Within LDA, B5AlN4P2 (R3) is found to have a hole effective mass mh* harmonically averaged over directions of 0.875 m_0.
ordered PuSe0.25S0.75 (No. 221) (under biaxial strain of +2.4% in the (001) plane) was studied in r2SCAN, where its net spin moment equals 2.88 Bohr magnetons per atom.
BaLa2O2 (No. 139) ((110)-plane biaxial strain: +3%, cell clamped out of plane) was studied in optPBE-vdW, where its N(E) within ~0.2 eV of EF equals 1.045 states/eV per atom, its elastic strain energy equals 10.96 meV atom⁻¹ and its avg. in-plane stress (+ = tension) equals 1.708 GPa.
CaSn2Te3 (P-3m1) was studied in BEEF-vdW, where its Debye temperature ΘD from the average sound velocity equals 209.7 K.
KTiF2Cl2 (No. 123) was studied in vdW-DF-cx, where its N(E) within ~0.2 eV of EF equals 0.416 states/eV per atom, its spin polarization near EF equals 99.97 % and its maximum atom-resolved spin moment equals 0.919 μB.
AgPbTeF (No. 129) was studied in BEEF-vdW, where its c13 equals 34.75 GPa, its c33 equals 54.60 GPa, its c44 equals 16.34 GPa, its ν (Hill average) equals 0.337, its longitudinal sound velocity vl (polycrystalline) equals 2.900 km/s and its transverse acoustic velocity vT in polycrystalline form equals 1.438 km/s.
CH3F (No. 14) was studied in LDA, where its effective mass of electrons equals 1.05 m_0.
LiAg2MoO3F3 (No. 146) (with the lattice vectors of Na2LiMoO3F3) was studied in HSE06, where its calculated direct band gap equals 3.728 eV.
Within PET-OMat-S (machine-learned potential), Ag2HgSnS2Te2 (No. 39) is found to have a polycrystalline shear modulus in the Voigt-Reuss-Hill approximation of 13.94 GPa, an E_VRH of 37.33 GPa, a ν (Hill average) of 0.339, a longitudinal sound velocity vl (polycrystalline) of 3.106 km/s, a transverse acoustic velocity vT in polycrystalline form of 1.534 km/s and a Debye temperature ΘD from the average sound velocity of 165.1 K.
TaPt2Cu (P4/mmm) was studied in PET-OMat-S (machine-learned potential), where its volume per atom equals 15.2 A^3/atom.
Within PET-OMat-S (machine-learned potential), PbHgSeTe (Pmm2) is found to have a volume per atom of 38.9 A^3/atom.
Within SevenNet-0 (machine-learned potential), YbRuS3 (No. 62) (remark: doubtful: it relaxed to a cell whose proportions differ from the given one's by over 8%) is found to have an incompressibility of 106 GPa.
Within PBEsol+DMFT, Fe3Al (I4/mmm) (-3% biaxial strain in the (001) plane, other dimensions held) is found to have a highest long-lived on-site d-electron moment in the paramagnetic (PM) phase of 2.092 μB and a largest instantaneous d-shell moment m_inst of 2.455 μB.
Within rVV10, VSn4Te10 (No. 164) is found to have a net spin moment of 0.12 Bohr magnetons per atom.
Within r2SCAN, CuMoF6 (No. 148) is found to have a N(E) within ~0.2 eV of EF of 0.533 states/eV per atom, a spin polarization near EF of 100 % and a maximum atom-resolved spin moment of 1.391 μB.
CaTiH6 (R-3m) was studied in TASK, where its hole effective mass mh* harmonically averaged over directions equals 0.279 m_0.